Simulation summary

Q: What does HSE06 give for In2Ga2GeSiAs3P in Cm?
A: The theoretical smallest valence-to-conduction band separation at the same k-point is 1.08 eV.

Q: What does HSE06 give for pyrite-type osmium diselenide?
A: The theoretical smallest valence-to-conduction band separation at the same k-point is 0.64 eV.

Q: What does r2SCAN+U give for monoclinic Li2VO2Cl in C2/m?
A: The theoretical smallest valence-to-conduction band separation at the same k-point is 1.61 eV.

Task: estimate the HSE06 result for LaZnSbO in P4/nmm.
Answer: theoretical smallest valence-to-conduction band separation at the same k-point 0.61 eV, crystal density 6.61 g/cc and decomposition energy ΔE_d (compound minus competing phases) -68 meV per atom